Relaxed structures from a DFT study of N on Si's site at the threading edge (a-type) dislocation in SiC (P63mc)

They can include metastable forms and reference structures, such as a clean host or a free molecule. Learned potentials proposed many of the starting structures, and made any amorphous part.

The defect in the perfect supercell (C240NSi239, charge -1), relaxed in r2SCAN:
480
Lattice="15.3883 -15.992 0 15.3883 15.992 0 0 0 10.0766" pbc="T T T"
Si 16.927 -13.386 0.001
Si 16.927 -8.008 0
Si 9.229 -5.329 -0.001
Si 12.31 -5.334 -0.001
Si 15.388 -5.337 0
Si 18.466 -5.337 0
Si 21.545 -5.334 -0.001
Si 24.625 -5.329 -0.001
Si 7.684 -2.66 -0.001
Si 10.767 -2.665 -0.001
Si 13.848 -2.668 -0.001
Si 16.927 -2.669 -0.001
Si 20.007 -2.668 -0.001
Si 23.088 -2.665 -0.001
Si 26.17 -2.66 -0.001
Si 0.051 0.03 0.001
Si 3.026 0.03 0.001
C 13.847 -13.325 1.882
C 16.927 -13.306 1.903
C 12.311 -10.662 1.887
C 15.388 -10.663 1.886
C 18.466 -10.663 1.886
C 7.693 -7.994 1.887
C 10.771 -7.996 1.888
C 13.85 -7.999 1.888
C 16.927 -8.001 1.89
C 20.005 -7.999 1.888
C 6.153 -5.328 1.887
C 9.231 -5.329 1.888
C 12.31 -5.332 1.888
C 15.388 -5.334 1.889
C 18.466 -5.334 1.889
C 21.545 -5.332 1.888
C 24.624 -5.329 1.888
C 4.615 -2.664 1.886
C 7.69 -2.663 1.889
C 10.769 -2.666 1.889
C 13.848 -2.667 1.889
C 16.927 -2.668 1.889
C 20.006 -2.667 1.889
C 23.085 -2.666 1.889
C 26.164 -2.663 1.889
C 3.096 -0.01 1.903
C 6.154 0.001 1.886
C 9.23 0 1.888
C 12.309 -0.001 1.888
C 15.388 -0.002 1.888
C 18.467 -0.002 1.888
C 21.546 -0.001 1.888
C 24.625 0 1.888
C 27.701 0.001 1.886
C 30.759 -0.01 1.903
C 4.619 2.667 1.882
C 7.693 2.666 1.887
C 10.771 2.665 1.887
C 13.849 2.665 1.887
C 16.927 2.664 1.888
C 20.005 2.665 1.887
C 23.084 2.665 1.887
C 26.161 2.666 1.887
C 6.155 5.33 1.887
C 9.233 5.331 1.887
C 12.311 5.331 1.887
C 15.388 5.331 1.887
C 18.466 5.331 1.887
C 21.544 5.331 1.887
C 24.621 5.331 1.887
C 7.695 7.996 1.888
C 10.773 7.998 1.887
C 13.85 7.997 1.887
C 16.927 7.997 1.887
C 20.004 7.997 1.887
C 12.313 10.664 1.888
C 15.389 10.663 1.886
C 18.465 10.663 1.886
C 13.851 13.328 1.886
C 16.927 13.325 1.882
Si 15.393 -14.217 2.502
Si 13.853 -11.555 2.516
Si 16.927 -11.554 2.524
Si 9.232 -8.884 2.518
Si 12.311 -8.888 2.518
Si 15.389 -8.894 2.52
Si 18.466 -8.894 2.52
Si 21.543 -8.888 2.518
Si 7.69 -6.216 2.519
Si 10.769 -6.22 2.519
Si 13.849 -6.225 2.519
Si 16.927 -6.226 2.52
Si 20.006 -6.225 2.519
Si 23.085 -6.22 2.519
Si 9.227 -3.551 2.52
Si 12.307 -3.556 2.519
Si 15.387 -3.558 2.519
Si 18.467 -3.558 2.519
Si 21.547 -3.556 2.519
Si 24.628 -3.551 2.52
Si 6.147 -3.548 2.519
Si 1.539 -0.882 2.502
Si 4.612 -0.885 2.524
Si 7.685 -0.884 2.52
Si 10.766 -0.888 2.519
Si 13.847 -0.89 2.519
Si 16.927 -0.891 2.519
Si 20.007 -0.89 2.519
Si 23.088 -0.888 2.519
Si 26.169 -0.884 2.52
Si 29.242 -0.886 2.524
Si 3.073 1.775 2.502
Si 6.149 1.776 2.516
Si 9.229 1.777 2.518
Si 12.308 1.777 2.518
Si 15.388 1.776 2.518
Si 18.467 1.776 2.518
Si 21.546 1.776 2.518
Si 24.626 1.777 2.518
Si 27.706 1.776 2.516
Si 4.613 4.437 2.516
Si 7.692 4.441 2.517
Si 10.771 4.442 2.518
Si 13.849 4.443 2.518
Si 16.927 4.443 2.518
Si 20.006 4.443 2.518
Si 23.084 4.442 2.518
Si 26.163 4.441 2.517
Si 9.234 7.108 2.518
Si 12.312 7.109 2.518
Si 15.389 7.11 2.518
Si 18.466 7.11 2.518
Si 21.543 7.109 2.518
Si 10.776 9.776 2.519
Si 13.852 9.777 2.518
Si 16.927 9.777 2.517
Si 20.002 9.777 2.518
Si 12.319 12.444 2.519
Si 15.391 12.445 2.516
Si 18.463 12.445 2.516
C 15.379 -14.209 4.383
C 13.85 -11.551 4.411
C 16.927 -11.552 4.413
C 9.231 -8.883 4.413
C 12.309 -8.886 4.413
C 15.388 -8.894 4.417
C 18.466 -8.894 4.417
C 21.545 -8.886 4.413
C 7.689 -6.216 4.414
C 10.769 -6.219 4.414
C 13.849 -6.224 4.415
C 16.927 -6.226 4.415
C 20.006 -6.224 4.415
C 23.086 -6.219 4.414
C 9.227 -3.551 4.415
C 12.308 -3.555 4.415
C 15.388 -3.557 4.415
C 18.467 -3.557 4.415
C 21.547 -3.555 4.415
C 24.628 -3.551 4.415
C 6.147 -3.548 4.417
C 1.539 -0.899 4.383
C 4.614 -0.886 4.413
C 7.685 -0.884 4.417
C 10.767 -0.888 4.415
C 13.847 -0.89 4.414
C 16.927 -0.891 4.414
C 20.007 -0.89 4.414
C 23.088 -0.888 4.415
C 26.169 -0.884 4.417
C 29.241 -0.886 4.413
C 3.087 1.783 4.383
C 6.154 1.778 4.411
C 9.231 1.778 4.413
C 12.309 1.776 4.413
C 15.388 1.776 4.413
C 18.466 1.776 4.413
C 21.545 1.776 4.413
C 24.624 1.778 4.413
C 27.701 1.778 4.411
C 4.617 4.441 4.412
C 7.694 4.442 4.412
C 10.772 4.442 4.413
C 13.85 4.442 4.413
C 16.927 4.442 4.413
C 20.005 4.442 4.413
C 23.083 4.442 4.413
C 26.16 4.442 4.412
C 9.235 7.109 4.413
C 12.312 7.109 4.413
C 15.389 7.108 4.413
C 18.466 7.108 4.413
C 21.542 7.109 4.413
C 10.777 9.776 4.414
C 13.852 9.775 4.413
C 16.927 9.775 4.412
C 20.003 9.775 4.413
C 12.319 12.444 4.417
C 15.39 12.44 4.411
C 18.465 12.44 4.411
Si 16.927 -13.355 5.002
Si 13.858 -13.331 5.029
Si 12.315 -10.666 5.036
Si 15.396 -10.68 5.04
Si 18.458 -10.68 5.04
Si 7.692 -7.993 5.037
Si 10.772 -7.997 5.037
Si 13.852 -8.006 5.038
Si 16.927 -8.008 5.039
Si 20.002 -8.006 5.038
Si 6.149 -5.322 5.038
Si 9.229 -5.328 5.038
Si 12.31 -5.335 5.038
Si 15.388 -5.337 5.038
Si 18.466 -5.338 5.038
Si 21.545 -5.335 5.038
Si 24.626 -5.328 5.038
Si 7.684 -2.66 5.039
Si 10.766 -2.665 5.038
Si 13.847 -2.668 5.038
Si 16.927 -2.669 5.038
Si 20.007 -2.668 5.038
Si 23.088 -2.665 5.038
Si 26.171 -2.66 5.039
Si 4.604 -2.648 5.04
Si 0.025 0.015 5.002
Si 3.053 0.015 5.002
Si 6.135 0.003 5.04
Si 9.222 0.001 5.038
Si 12.306 -0.001 5.037
Si 15.387 -0.002 5.037
Si 18.468 -0.002 5.037
Si 21.549 -0.001 5.037
Si 24.632 0.001 5.038
Si 27.72 0.003 5.04
Si 4.608 2.661 5.029
Si 7.687 2.664 5.036
Si 10.768 2.665 5.037
Si 13.848 2.665 5.037
Si 16.927 2.665 5.037
Si 20.007 2.665 5.037
Si 23.087 2.665 5.037
Si 26.167 2.664 5.036
Si 6.151 5.326 5.036
Si 9.231 5.33 5.037
Si 12.31 5.332 5.036
Si 15.388 5.332 5.036
Si 18.466 5.332 5.036
Si 21.545 5.332 5.036
Si 24.624 5.33 5.037
Si 7.694 7.995 5.037
Si 10.774 7.999 5.037
Si 13.851 8 5.036
Si 16.927 8 5.036
Si 20.004 8 5.036
Si 12.317 10.67 5.038
Si 15.39 10.669 5.036
Si 18.464 10.669 5.036
Si 13.862 13.344 5.04
Si 16.927 13.337 5.029
N 1.539 0.889 6.824
C 16.927 -13.536 6.879
C 13.854 -13.329 6.92
C 12.314 -10.667 6.925
C 15.411 -10.719 6.928
C 18.443 -10.719 6.928
C 7.69 -7.99 6.926
C 10.772 -7.998 6.926
C 13.857 -8.016 6.927
C 16.927 -8.015 6.928
C 19.997 -8.016 6.927
C 6.142 -5.312 6.927
C 9.227 -5.327 6.927
C 12.311 -5.337 6.927
C 15.388 -5.339 6.927
C 18.466 -5.339 6.927
C 21.544 -5.337 6.927
C 24.627 -5.327 6.927
C 7.678 -2.656 6.928
C 10.765 -2.666 6.927
C 13.847 -2.669 6.927
C 16.927 -2.669 6.927
C 20.007 -2.669 6.927
C 23.089 -2.666 6.927
C 26.176 -2.657 6.928
C 4.578 -2.616 6.928
C 6.094 0.009 6.928
C 9.211 0.002 6.927
C 12.303 -0.001 6.927
C 15.386 -0.002 6.926
C 18.468 -0.002 6.926
C 21.552 -0.001 6.927
C 24.643 0.002 6.927
C 27.761 0.009 6.928
C 0.182 0.106 6.879
C 2.896 0.106 6.879
C 4.612 2.663 6.92
C 7.687 2.665 6.925
C 10.768 2.665 6.926
C 13.848 2.665 6.926
C 16.927 2.665 6.926
C 20.007 2.665 6.926
C 23.087 2.665 6.926
C 26.168 2.665 6.925
C 6.152 5.325 6.925
C 9.232 5.331 6.926
C 12.31 5.332 6.926
C 15.388 5.332 6.925
C 18.466 5.332 6.925
C 21.544 5.332 6.926
C 24.623 5.331 6.926
C 7.695 7.994 6.926
C 10.776 8.002 6.926
C 13.851 8 6.925
C 16.927 8 6.925
C 20.003 8 6.925
C 12.324 10.679 6.927
C 15.392 10.669 6.924
C 18.462 10.669 6.924
C 16.927 13.333 6.92
C 13.888 13.376 6.928
Si 15.419 -12.529 7.57
Si 18.435 -12.529 7.57
Si 12.322 -12.445 7.558
Si 10.777 -9.776 7.557
Si 13.866 -9.806 7.558
Si 16.927 -9.804 7.559
Si 19.989 -9.806 7.558
Si 9.232 -7.105 7.557
Si 12.316 -7.119 7.558
Si 15.392 -7.122 7.558
Si 18.463 -7.122 7.558
Si 21.539 -7.119 7.558
Si 4.597 -4.411 7.558
Si 7.685 -4.433 7.558
Si 10.769 -4.444 7.558
Si 13.849 -4.448 7.558
Si 16.927 -4.449 7.558
Si 20.005 -4.448 7.558
Si 23.085 -4.444 7.558
Si 26.169 -4.433 7.558
Si 6.129 -1.761 7.559
Si 9.22 -1.775 7.558
Si 12.305 -1.779 7.557
Si 15.387 -1.78 7.557
Si 18.468 -1.78 7.557
Si 21.549 -1.779 7.557
Si 24.634 -1.775 7.558
Si 27.725 -1.761 7.559
Si 3.014 -1.704 7.569
Si 4.522 0.908 7.57
Si 7.657 0.89 7.558
Si 10.757 0.888 7.557
Si 13.844 0.887 7.557
Si 16.927 0.887 7.557
Si 20.01 0.887 7.557
Si 23.097 0.888 7.557
Si 26.197 0.89 7.558
Si 29.332 0.908 7.57
Si 6.144 3.547 7.558
Si 9.226 3.552 7.556
Si 12.307 3.554 7.556
Si 15.387 3.554 7.556
Si 18.467 3.554 7.556
Si 21.548 3.554 7.556
Si 24.629 3.552 7.556
Si 7.689 6.216 7.557
Si 10.771 6.222 7.556
Si 13.849 6.223 7.556
Si 16.927 6.223 7.556
Si 20.006 6.223 7.556
Si 23.084 6.222 7.556
Si 9.234 8.887 7.557
Si 12.317 8.897 7.557
Si 15.389 8.894 7.556
Si 18.465 8.894 7.556
Si 21.538 8.897 7.557
Si 13.869 11.581 7.558
Si 16.927 11.565 7.557
Si 15.452 14.288 7.569
C 12.314 -12.44 9.45
C 6.152 3.552 9.45
C 16.927 11.555 9.45
C 15.394 -12.45 9.455
C 18.46 -12.45 9.455
C 10.774 -9.774 9.451
C 13.854 -9.78 9.451
C 16.927 -9.781 9.452
C 20 -9.78 9.451
C 9.233 -7.107 9.452
C 12.312 -7.111 9.452
C 15.39 -7.113 9.453
C 18.465 -7.113 9.453
C 21.542 -7.111 9.452
C 4.613 -4.434 9.451
C 7.691 -4.439 9.452
C 10.771 -4.443 9.452
C 13.85 -4.445 9.453
C 16.927 -4.446 9.453
C 20.005 -4.445 9.453
C 23.084 -4.443 9.452
C 26.163 -4.439 9.452
C 3.07 -1.765 9.455
C 6.149 -1.773 9.452
C 9.229 -1.777 9.453
C 12.309 -1.778 9.452
C 15.388 -1.779 9.452
C 18.467 -1.779 9.452
C 21.546 -1.778 9.452
C 24.626 -1.777 9.453
C 27.705 -1.773 9.452
C 4.603 0.89 9.455
C 7.686 0.888 9.451
C 10.767 0.888 9.452
C 13.848 0.887 9.452
C 16.927 0.887 9.452
C 20.007 0.887 9.452
C 23.087 0.888 9.452
C 26.169 0.888 9.451
C 29.251 0.89 9.455
C 9.231 3.553 9.451
C 12.309 3.554 9.451
C 15.388 3.554 9.451
C 18.466 3.554 9.451
C 21.545 3.554 9.451
C 24.624 3.553 9.451
C 7.693 6.218 9.451
C 10.772 6.221 9.451
C 13.849 6.221 9.451
C 16.927 6.221 9.451
C 20.005 6.221 9.451
C 23.083 6.221 9.451
C 9.233 8.886 9.452
C 12.312 8.889 9.451
C 15.389 8.888 9.451
C 18.466 8.888 9.451
C 21.542 8.889 9.451
C 13.854 11.558 9.451
C 15.396 14.227 9.455
C 1.539 0.889 9.601
Si 13.861 -13.333 10.074
Si 12.315 -10.667 10.074
Si 15.393 -10.682 10.073
Si 18.461 -10.682 10.073
Si 7.693 -7.993 10.075
Si 10.772 -7.998 10.075
Si 13.852 -8.005 10.075
Si 20.003 -8.005 10.075
Si 6.149 -5.323 10.074
Si 4.601 -2.65 10.073
Si 6.135 0.006 10.073
Si 9.223 0.001 10.074
Si 12.306 -0.001 10.075
Si 15.387 -0.002 10.075
Si 18.467 -0.002 10.075
Si 21.548 -0.001 10.075
Si 24.631 0.001 10.074
Si 27.719 0.006 10.073
Si 4.605 2.659 10.074
Si 7.687 2.664 10.074
Si 10.768 2.665 10.075
Si 13.848 2.665 10.075
Si 16.927 2.665 10.075
Si 20.007 2.665 10.075
Si 23.087 2.665 10.075
Si 26.168 2.664 10.074
Si 6.151 5.325 10.074
Si 9.231 5.33 10.074
Si 12.31 5.332 10.075
Si 15.388 5.332 10.074
Si 18.466 5.332 10.074
Si 21.545 5.332 10.074
Si 24.624 5.33 10.074
Si 7.694 7.994 10.075
Si 10.774 7.999 10.075
Si 13.851 8 10.074
Si 16.927 8.001 10.074
Si 20.004 8 10.074
Si 12.317 10.669 10.074
Si 15.391 10.67 10.074
Si 18.463 10.67 10.074
Si 13.865 13.342 10.073
Si 16.927 13.341 10.074

The defect in the perfect supercell (C240NSi239, charge -1), relaxed in r2SCAN:
480
Lattice="15.3883 -15.992 0 15.3883 15.992 0 0 0 10.0766" pbc="T T T"
Si 16.853 -13.4 0.006
Si 6.161 -5.333 0.004
Si 9.234 -5.329 0
Si 4.634 -2.674 0.012
Si 7.702 -2.666 0.004
Si 10.775 -2.665 0
Si 3.085 -0.034 0.03
Si 6.157 -0.004 0.007
Si 9.235 0.001 0.002
Si 12.311 0.002 -0.001
Si 4.602 2.646 0.003
Si 7.689 2.665 0.002
Si 10.77 2.669 0
Si 6.148 5.322 -0.001
Si 9.232 5.336 -0.001
Si 12.31 5.339 -0.001
Si 13.852 8.011 0
Si 16.926 8.006 0.001
Si 20.005 7.997 0.001
Si 15.397 10.687 0.003
Si 18.471 10.665 0.006
Si 16.961 13.34 0.03
Si 13.875 13.428 0.006
N 0.554 -0.32 0.232
C 0.095 -0.055 1.704
C 13.84 -13.328 1.857
C 16.925 -13.339 1.882
C 12.305 -10.657 1.878
C 15.386 -10.668 1.879
C 18.458 -10.677 1.886
C 7.695 -7.996 1.887
C 10.771 -7.994 1.884
C 13.849 -7.998 1.883
C 16.926 -8.004 1.884
C 20.001 -8.005 1.886
C 6.162 -5.333 1.893
C 9.236 -5.33 1.889
C 12.313 -5.331 1.886
C 15.389 -5.334 1.885
C 18.465 -5.336 1.885
C 21.542 -5.335 1.884
C 24.623 -5.328 1.884
C 4.631 -2.671 1.903
C 7.702 -2.666 1.893
C 10.776 -2.665 1.889
C 13.851 -2.666 1.887
C 16.926 -2.668 1.885
C 20.002 -2.668 1.884
C 23.08 -2.667 1.882
C 26.161 -2.661 1.879
C 3.107 -0.012 1.909
C 6.165 -0.003 1.897
C 9.238 0.001 1.891
C 12.312 0.001 1.888
C 15.387 0.001 1.887
C 18.462 -0.001 1.885
C 21.537 -0.001 1.882
C 24.611 0 1.878
C 27.693 0.006 1.857
C 4.615 2.659 1.892
C 7.694 2.666 1.891
C 10.772 2.668 1.889
C 13.848 2.669 1.888
C 16.924 2.667 1.886
C 20 2.666 1.884
C 23.076 2.666 1.88
C 26.153 2.667 1.87
C 6.153 5.327 1.889
C 9.233 5.334 1.888
C 12.311 5.336 1.888
C 15.387 5.335 1.888
C 18.463 5.333 1.887
C 21.541 5.331 1.885
C 24.617 5.332 1.881
C 7.694 7.996 1.886
C 10.775 8.004 1.887
C 13.851 8.004 1.889
C 16.928 8.001 1.89
C 20.007 7.995 1.889
C 12.318 10.677 1.886
C 15.393 10.669 1.892
C 18.475 10.658 1.896
C 13.858 13.335 1.882
C 16.953 13.309 1.909
Si 15.38 -14.249 2.428
Si 29.262 -0.865 2.428
Si 13.844 -11.562 2.498
Si 16.915 -11.568 2.515
Si 9.234 -8.887 2.515
Si 12.309 -8.889 2.513
Si 15.385 -8.895 2.513
Si 18.461 -8.898 2.515
Si 21.542 -8.888 2.517
Si 7.698 -6.221 2.521
Si 10.774 -6.221 2.517
Si 13.85 -6.225 2.515
Si 16.927 -6.227 2.515
Si 20.004 -6.226 2.515
Si 23.085 -6.218 2.516
Si 6.164 -3.557 2.528
Si 9.238 -3.555 2.522
Si 12.313 -3.556 2.518
Si 15.389 -3.558 2.516
Si 18.466 -3.558 2.515
Si 21.544 -3.556 2.514
Si 24.625 -3.547 2.512
Si 1.57 -0.906 2.515
Si 4.63 -0.894 2.538
Si 7.7 -0.889 2.525
Si 10.774 -0.888 2.521
Si 13.85 -0.889 2.518
Si 16.926 -0.89 2.516
Si 20.002 -0.89 2.515
Si 23.081 -0.888 2.512
Si 26.165 -0.88 2.498
Si 3.076 1.763 2.523
Si 6.155 1.774 2.524
Si 9.233 1.778 2.521
Si 12.31 1.779 2.519
Si 15.387 1.778 2.518
Si 18.464 1.777 2.516
Si 21.542 1.776 2.513
Si 24.621 1.777 2.506
Si 27.698 1.775 2.491
Si 4.612 4.434 2.519
Si 7.693 4.443 2.52
Si 10.772 4.446 2.519
Si 13.849 4.447 2.519
Si 16.925 4.445 2.518
Si 20.003 4.443 2.516
Si 23.082 4.441 2.512
Si 26.159 4.438 2.506
Si 9.235 7.113 2.518
Si 12.313 7.116 2.519
Si 15.388 7.114 2.52
Si 18.466 7.111 2.52
Si 21.545 7.106 2.518
Si 10.779 9.785 2.515
Si 13.854 9.785 2.52
Si 16.93 9.779 2.523
Si 20.01 9.771 2.524
Si 15.399 12.449 2.523
Si 18.479 12.432 2.538
Si 12.319 12.458 2.515
C 15.385 -14.243 4.354
C 13.846 -11.551 4.391
C 16.921 -11.568 4.415
C 9.233 -8.884 4.41
C 12.309 -8.884 4.407
C 15.387 -8.891 4.408
C 18.463 -8.896 4.411
C 21.544 -8.888 4.413
C 7.697 -6.22 4.415
C 10.773 -6.219 4.412
C 13.85 -6.222 4.41
C 16.927 -6.225 4.41
C 20.003 -6.226 4.411
C 23.084 -6.219 4.411
C 6.162 -3.555 4.421
C 9.237 -3.554 4.416
C 12.312 -3.554 4.413
C 15.388 -3.557 4.411
C 18.464 -3.558 4.41
C 21.542 -3.557 4.409
C 24.623 -3.551 4.408
C 1.546 -0.892 4.418
C 4.621 -0.891 4.433
C 7.698 -0.889 4.42
C 10.774 -0.888 4.415
C 13.849 -0.889 4.413
C 16.925 -0.89 4.411
C 20 -0.891 4.409
C 23.077 -0.89 4.406
C 26.157 -0.886 4.391
C 29.26 -0.871 4.354
C 3.078 1.769 4.419
C 6.156 1.775 4.419
C 9.234 1.778 4.416
C 12.31 1.779 4.414
C 15.386 1.778 4.413
C 18.462 1.777 4.411
C 21.539 1.776 4.408
C 24.616 1.777 4.402
C 27.692 1.779 4.388
C 4.615 4.436 4.415
C 7.695 4.443 4.415
C 10.773 4.445 4.414
C 13.849 4.445 4.414
C 16.925 4.444 4.413
C 20.002 4.443 4.411
C 23.079 4.442 4.408
C 26.156 4.442 4.402
C 9.236 7.112 4.413
C 12.313 7.113 4.414
C 15.389 7.112 4.415
C 18.466 7.11 4.415
C 21.544 7.108 4.413
C 10.778 9.782 4.412
C 13.854 9.781 4.415
C 16.93 9.777 4.418
C 20.008 9.773 4.419
C 15.395 12.445 4.419
C 18.471 12.439 4.433
C 12.321 12.454 4.415
Si 16.912 -13.356 5.032
Si 13.849 -13.335 5.006
Si 12.31 -10.667 5.027
Si 15.38 -10.673 5.031
Si 18.457 -10.677 5.038
Si 7.696 -7.997 5.036
Si 10.773 -7.998 5.033
Si 13.848 -8.002 5.032
Si 16.924 -8.006 5.034
Si 20.001 -8.005 5.035
Si 6.16 -5.332 5.042
Si 9.236 -5.332 5.038
Si 12.312 -5.333 5.035
Si 15.388 -5.336 5.034
Si 18.465 -5.337 5.034
Si 21.543 -5.334 5.034
Si 24.624 -5.325 5.034
Si 7.698 -2.666 5.043
Si 10.774 -2.666 5.038
Si 13.851 -2.667 5.036
Si 16.927 -2.668 5.035
Si 20.004 -2.668 5.033
Si 23.082 -2.665 5.032
Si 26.163 -2.654 5.031
Si 0.001 -0.001 5.026
Si 6.157 -0.001 5.048
Si 9.234 0.001 5.041
Si 12.311 0.001 5.038
Si 15.388 0 5.036
Si 18.464 -0.001 5.034
Si 21.542 -0.001 5.032
Si 24.622 0 5.026
Si 27.704 0.003 5.005
Si 4.612 2.658 5.042
Si 7.693 2.665 5.04
Si 10.771 2.668 5.038
Si 13.849 2.668 5.037
Si 16.926 2.667 5.036
Si 20.003 2.665 5.034
Si 23.082 2.664 5.03
Si 26.161 2.662 5.026
Si 6.152 5.327 5.038
Si 9.233 5.334 5.038
Si 12.311 5.337 5.037
Si 15.388 5.336 5.037
Si 18.465 5.333 5.037
Si 21.544 5.33 5.034
Si 24.622 5.328 5.031
Si 7.694 7.997 5.036
Si 10.775 8.005 5.037
Si 13.851 8.005 5.038
Si 16.928 8.002 5.04
Si 20.006 7.997 5.039
Si 12.318 10.678 5.038
Si 15.392 10.672 5.042
Si 18.469 10.664 5.047
Si 13.866 13.355 5.032
Si 4.622 -2.667 5.051
Si 3.071 -0.004 5.059
Si 16.928 13.336 5.059
C 16.91 -13.36 6.941
C 13.848 -13.317 6.883
C 12.305 -10.658 6.914
C 15.383 -10.667 6.919
C 18.458 -10.679 6.927
C 7.694 -7.995 6.925
C 10.77 -7.993 6.921
C 13.848 -7.997 6.921
C 16.925 -8.003 6.923
C 20.001 -8.006 6.925
C 6.159 -5.331 6.931
C 9.235 -5.329 6.926
C 12.311 -5.33 6.924
C 15.388 -5.334 6.923
C 18.465 -5.336 6.923
C 21.542 -5.335 6.923
C 24.623 -5.328 6.923
C 4.623 -2.667 6.936
C 7.699 -2.665 6.931
C 10.774 -2.664 6.927
C 13.85 -2.666 6.925
C 16.926 -2.667 6.923
C 20.001 -2.668 6.922
C 23.079 -2.667 6.92
C 26.159 -2.66 6.919
C 6.154 -0.001 6.936
C 9.234 0.002 6.93
C 12.311 0.002 6.927
C 15.386 0.001 6.925
C 18.461 -0.001 6.923
C 21.536 -0.001 6.92
C 24.612 0.001 6.913
C 27.688 -0.006 6.882
C 30.747 0.017 6.911
C 4.612 2.657 6.93
C 7.693 2.666 6.93
C 10.771 2.669 6.928
C 13.848 2.669 6.926
C 16.924 2.668 6.925
C 20 2.666 6.923
C 23.077 2.666 6.919
C 26.156 2.665 6.913
C 6.152 5.326 6.927
C 9.233 5.334 6.927
C 12.311 5.336 6.926
C 15.387 5.336 6.926
C 18.463 5.334 6.926
C 21.54 5.332 6.923
C 24.618 5.332 6.919
C 7.694 7.995 6.925
C 10.776 8.005 6.926
C 13.851 8.005 6.927
C 16.927 8.002 6.929
C 20.004 7.999 6.928
C 12.32 10.678 6.928
C 15.393 10.673 6.93
C 18.467 10.667 6.935
C 13.868 13.358 6.941
C 3.06 -0.001 6.957
C 16.92 13.344 6.957
Si 12.312 -12.442 7.549
Si 23.078 0.887 7.55
Si 26.162 0.886 7.549
Si 24.622 3.551 7.549
Si 15.37 -12.453 7.551
Si 18.446 -12.466 7.557
Si 10.77 -9.773 7.551
Si 13.844 -9.779 7.551
Si 16.918 -9.786 7.553
Si 19.995 -9.788 7.556
Si 9.233 -7.107 7.556
Si 12.31 -7.11 7.553
Si 15.387 -7.114 7.553
Si 18.462 -7.116 7.554
Si 21.54 -7.113 7.555
Si 4.621 -4.442 7.566
Si 7.697 -4.442 7.561
Si 10.774 -4.443 7.557
Si 13.85 -4.445 7.555
Si 16.927 -4.446 7.554
Si 20.003 -4.446 7.553
Si 23.082 -4.442 7.553
Si 26.163 -4.43 7.553
Si 3.084 -1.78 7.577
Si 6.159 -1.778 7.566
Si 9.236 -1.776 7.56
Si 12.312 -1.776 7.557
Si 15.388 -1.777 7.555
Si 18.465 -1.778 7.554
Si 21.542 -1.778 7.552
Si 24.62 -1.772 7.55
Si 27.7 -1.756 7.551
Si 1.478 0.846 7.609
Si 4.606 0.881 7.571
Si 7.692 0.888 7.563
Si 10.771 0.891 7.559
Si 13.849 0.891 7.557
Si 16.925 0.89 7.555
Si 20.001 0.888 7.553
Si 29.197 0.91 7.586
Si 6.147 3.548 7.56
Si 9.23 3.557 7.559
Si 12.309 3.559 7.557
Si 15.387 3.559 7.556
Si 18.464 3.556 7.555
Si 21.542 3.554 7.553
Si 7.69 6.218 7.557
Si 10.772 6.228 7.557
Si 13.849 6.229 7.558
Si 16.926 6.226 7.558
Si 20.004 6.221 7.556
Si 23.082 6.218 7.554
Si 9.233 8.889 7.555
Si 12.316 8.902 7.557
Si 15.389 8.898 7.56
Si 18.466 8.89 7.562
Si 21.545 8.884 7.559
Si 13.862 11.582 7.557
Si 16.929 11.565 7.57
Si 15.394 14.289 7.61
C 12.281 -12.394 9.439
C 15.364 -12.446 9.442
C 10.757 -9.755 9.444
C 13.843 -9.77 9.445
C 16.919 -9.785 9.447
C 12.309 -7.105 9.448
C 15.388 -7.111 9.448
C 18.463 -7.115 9.449
C 21.537 -7.117 9.45
C 13.851 -4.443 9.45
C 16.927 -4.445 9.449
C 20.002 -4.447 9.448
C 23.079 -4.446 9.448
C 26.163 -4.432 9.448
C 18.463 -1.778 9.449
C 21.537 -1.779 9.447
C 24.612 -1.776 9.444
C 27.691 -1.754 9.442
C 16.922 0.891 9.45
C 19.993 0.889 9.448
C 23.056 0.89 9.443
C 26.104 0.888 9.439
C 29.054 0.992 9.36
C 18.46 3.558 9.45
C 21.535 3.556 9.447
C 24.606 3.56 9.442
C 23.076 6.222 9.448
C 18.426 -12.502 9.451
C 19.988 -9.797 9.452
C 9.229 -7.101 9.45
C 4.627 -4.448 9.46
C 7.698 -4.441 9.455
C 10.774 -4.441 9.452
C 3.112 -1.795 9.466
C 6.168 -1.78 9.46
C 9.239 -1.775 9.455
C 12.313 -1.775 9.452
C 15.388 -1.776 9.45
C 4.618 0.876 9.462
C 7.697 0.888 9.457
C 10.773 0.892 9.454
C 13.848 0.892 9.451
C 6.145 3.546 9.455
C 9.231 3.557 9.454
C 12.309 3.56 9.452
C 15.385 3.559 9.451
C 7.689 6.217 9.452
C 10.773 6.23 9.452
C 13.848 6.23 9.453
C 16.924 6.226 9.453
C 20.001 6.221 9.451
C 9.232 8.888 9.45
C 12.321 8.912 9.452
C 15.389 8.901 9.455
C 18.468 8.887 9.456
C 21.544 8.884 9.453
C 13.883 11.617 9.451
C 16.939 11.558 9.462
C 1.448 0.724 9.564
C 15.485 14.377 9.564
Si 13.808 -13.358 10.03
Si 27.703 0.049 10.03
Si 12.294 -10.65 10.065
Si 15.376 -10.679 10.066
Si 18.441 -10.7 10.072
Si 7.694 -7.996 10.074
Si 10.767 -7.991 10.071
Si 13.848 -8.001 10.07
Si 16.924 -8.009 10.071
Si 19.996 -8.012 10.073
Si 12.312 -5.332 10.074
Si 15.389 -5.336 10.072
Si 18.465 -5.338 10.072
Si 21.542 -5.336 10.072
Si 24.626 -5.324 10.072
Si 13.851 -2.666 10.074
Si 16.927 -2.668 10.073
Si 20.003 -2.668 10.071
Si 23.081 -2.665 10.069
Si 26.166 -2.648 10.066
Si 15.386 0.001 10.074
Si 18.461 0 10.072
Si 21.532 0.001 10.069
Si 24.599 0.006 10.064
Si 13.848 2.67 10.075
Si 16.924 2.669 10.074
Si 20 2.667 10.071
Si 23.076 2.666 10.066
Si 26.154 2.666 10.052
Si 15.386 5.338 10.075
Si 18.463 5.335 10.075
Si 21.54 5.332 10.072
Si 24.617 5.332 10.067
Si 7.693 7.995 10.074
Si 10.778 8.013 10.074
Si 12.329 10.703 10.073
